## N-vacancy defect near the interface between SiO2 and GaN(1-100), d_int = 0.6 Å in GaN (interface #2), 1NN shell: 3 Ga, 1 Si
HSE06 results
remark: one site in one model; the defect moves or rebonds away from this site; this method missed its lab check
A_iso(69Ga) of the atom with the highest spin population, q = +2: 4173.3 MHz

## N-vacancy defect near the interface between Al2O3 and GaN(0001), 6.1 Å into GaN from interface 2, N-face GaN (000-1) / Al2O3, 4-fold Ga coordination
HSE06 results
remark: one site in one model; this method missed its lab check
A_iso(69Ga) of the atom with the highest spin population, q = +2: 143.2 MHz

## V_N near the Al0.5Ga0.5N/GaN(0001) interface, with the Al0.5Ga0.5N pseudomorphic, in Al0.5Ga0.5N, 1.0 Å from interface 1 (GaN (0001), Ga face, against Al0.5Ga0.5N), 1 Al + 3 Ga neighbours
HSE06 results
remark: one site in one model; this method missed its lab check
A_iso(69Ga) of the atom with the highest spin population, q = 0: 1219.0 MHz

## an O vacancy near the interface of amorphous Al2O3 on amorphous InGa3Zn2O8, 3.9 Å into the amorphous InGa3Zn2O8 from interface 2, at a site bonded to 2 Ga + 1 Zn
HSE06 results
remark: one site in one model; this method missed its lab check
A_iso(69Ga) of the atom with the highest spin population, q = +1: 1647.9 MHz

## near-interface Ga dangling bond backed by three N, Si3N4 on the polar faces of GaN, depth 0.6 Å in the GaN, Ga-polar (0001) face against Si3N4, interface 1
HSE06 results
remark: one site in one model; this method missed its lab check
A_iso(69Ga) of the atom with the highest spin population, q = 0: 2359.8 MHz

## an As vacancy near the interface of Al2O3 on cation-terminated In0.5Ga0.5As(001), 1.9 Å into the In0.5Ga0.5As from interface 2, the lower cation-terminated (001) face of In0.5Ga0.5As against Al2O3, at a site bonded to 2 Ga + 2 In
HSE06 results
remark: one site in one model; this method missed its lab check
A_iso(69Ga) of the atom with the highest spin population, q = -2: 521.9 MHz

## H_i near the Al2O3/Al0.25Ga0.75N(0001) interface, 1.4 Å into the amorphous Al2O3 from interface 1, the Ga face, (0001), of Al0.25Ga0.75N against Al2O3, bonded to 1 H at charge +1, bonded to 1 Al + 1 Ga at charge -1
HSE06 results
remark: one site in one model; the defect moves or rebonds away from this site; this method missed its lab check
A_iso(69Ga) of the atom with the highest spin population, q = 0: 2931.3 MHz

## V_O near the a-SiO2/a-InGaZnO4 interface, a-InGaZnO4 side, 2.2 Å from interface 1, local coordination 1 Ga + 1 In + 1 Zn
HSE06 results
remark: one site in one model; this method missed its lab check
A_iso(69Ga) of the atom with the highest spin population, q = +1: 1829.2 MHz

## V_O near the a-HfO2/a-InGaZnO4 interface, a-InGaZnO4 side, 6.3 Å from interface 1, local coordination 2 Ga + 1 In
HSE06 results
remark: one site in one model; this method missed its lab check
A_iso(69Ga) of the atom with the highest spin population, q = +1: 1910.2 MHz

## •Ga≡N3 defect near the HfO2/GaN(0001) interface, depth 0.7 Å in the GaN, Ga-polar (0001) face against HfO2, interface 1
HSE06 results
remark: one site in one model; this method missed its lab check
A_iso(69Ga) of the atom with the highest spin population, q = 0: 3137.4 MHz

## an N vacancy near the interface of pseudomorphic Al0.25Ga0.75N on GaN(0001), 1.6 Å into the Al0.25Ga0.75N from interface 2, the N face, (000-1), of GaN against Al0.25Ga0.75N, at a site bonded to 1 Al + 3 Ga
HSE06 results
remark: one site in one model; this method missed its lab check
A_iso(69Ga) of the atom with the highest spin population, q = 0: 1297.3 MHz

## an O vacancy with added H near the interface of amorphous Al2O3 on amorphous In3GaZn2O8, 1.3 Å into the amorphous In3GaZn2O8 from interface 1
HSE06 results
remark: one site in one model; the passivant doesn't stay bonded at the defect; this method missed its lab check
A_iso(69Ga) of the atom with the highest spin population, q = +2: 1736.2 MHz